Calculations on MoReVO8 in P3m1, trigonal with PBEsol+SOC yield a net magnetic moment of 0.18 μB per atom. With HSE06, we obtain for a (010) slab of NiFe5 in C2/m, monoclinic (14.6 Å film) (remark: not the ground state) a net magnetic moment of 2.55 μB per atom. With BLYP, we obtain for Sn3IrMn2Sc3 in Amm2, orthorhombic a net magnetic moment of 0.75 μB per atom. With r2SCAN, we obtain for Pd3Co in P4/mmm, tetragonal a net magnetic moment of 0.75 μB per atom. In experiments on Pd3Co (phase not stated), the saturation moment per atom is 0.84 μB. With PBEsol, we obtain for a (100) slab of orthorhombic FeLuO3 in Pnma, orthorhombic (11.0 Å film) (remark: doubtful: the cells may be in different spin or electronic states, so their differences needn't come from the stated change) a net magnetic moment of 0.49 μB per atom. Calculations on a (11-20) slab of NiPtF2 in R-3m, rhombohedral (8.4 Å film) with optB86b-vdW (remark: doubtful: a missing or small moment may come from starting with too little spin, or none) yield a net magnetic moment of 0.49 μB per atom. Calculations on a (0001) slab of Ni3Mg in P6_3/mmc, hexagonal (8.2 Å film) with HSE06 yield a net magnetic moment of 0.53 μB per atom. With HSE06, we obtain for a (11-20) slab of NiPd in P3m1, trigonal (5.3 Å film) (remark: doubtful: the run may have ended in a false, metastable or unconverged electronic or spin state) a net magnetic moment of 0.61 μB per atom. With r2SCAN, we obtain for a (001) slab of AlMo4S8 in I-4m2, tetragonal (14.5 Å film) a net magnetic moment of 0.07 μB per atom. Calculations on a (110) slab of InVF3 in C2/m, monoclinic (11.1 Å film) with PBEsol yield a net magnetic moment of 0.51 μB per atom. Calculations on a (001) slab of GaEu in C2/m, monoclinic (10.5 Å film) with BEEF-vdW yield a net magnetic moment of 3.53 μB per atom. With HLE17, we obtain for CuSO4 in P2_1/m, monoclinic (remark: not the ground state) a net magnetic moment of 0.17 μB per atom. With r2SCAN, we obtain for the (110) surface of Ti4TaFe5 in P4/mmm (8.3 Å film) (remark: doubtful) a net magnetic moment of 0.34 μB per atom. With rVV10, we obtain for the (010) surface of CrZrTaC3 in Imm2 (8.9 Å film) a net magnetic moment of 0.32 μB per atom. With r²SCAN+rVV10, we obtain for a (010) slab of MnNaRb2O4 in P2_1/m, monoclinic (14.9 Å film) a net magnetic moment of 0.25 μB per atom. With HISS, we obtain for a (100) slab of NiPt4Fe4 in I4/mmm, tetragonal (16.1 Å film) a net magnetic moment of 1.72 μB per atom. Calculations on NdSBr in P2_1/c, monoclinic with PBEsol yield a net magnetic moment of 1.00 μB per atom. Calculations on a (001) slab of VTi3O8 in Immm, orthorhombic (9.7 Å film) with r2SCAN yield a net magnetic moment of 0.08 μB per atom. With PBEsol+SOC, we obtain for Cu3Au-type Pd3Mn a net magnetic moment of 1.08 μB per atom. Calculations on a (010) slab of IrV2Te6 in C2/m, monoclinic (4.0 Å film) with r2SCAN yield a net magnetic moment of 0.23 μB per atom. With HSE06, we obtain for NbVTaTiO8 in Pmm2, orthorhombic a net magnetic moment of 0.25 μB per atom. Calculations on the (110) surface of MnCoPtGa in F-43m (8.4 Å film) with r2SCAN yield a net magnetic moment of 1.34 μB per atom. With WC, we obtain for the (110) surface of Pd2Ni in Immm (10.8 Å film) a net magnetic moment of 0.52 μB per atom. Calculations on RuCaO3 in R-3c, rhombohedral with r2SCAN (remark: doubtful) yield a net magnetic moment of 0.40 μB per atom. With r2SCAN, we obtain for ZrCu2F8 in I422, tetragonal a net magnetic moment of 0.18 μB per atom. Calculations on CrMgRbCsH6 in P3m1, trigonal with PBEsol yield a net magnetic moment of 0.20 μB per atom. With LDA, we obtain for MnMgSe2 in P-4m2, tetragonal a net magnetic moment of 1.25 μB per atom. With r2SCAN, we obtain for Mn6ZrGe6 in P6/mmm, hexagonal a net magnetic moment of 1.02 μB per atom. Calculations on Co4Fe in R-3m, rhombohedral with PBEsol+SOC yield a net magnetic moment of 1.88 μB per atom. In the lab, Fe0.2Co0.8 (alloy) shows a saturation moment per atom of 1.95 μB. With r2SCAN, we obtain for a (11-20) slab of TiCdInCl6 in P312, trigonal (6.6 Å film) a net magnetic moment of 0.11 μB per atom. With r2SCAN, we obtain for Cr5MgSe8 in F-43m, cubic a net magnetic moment of 1.14 μB per atom. Calculations on a (110) slab of B2 USb (7.8 Å film) with r2SCAN yield a net magnetic moment of 1.56 μB per atom.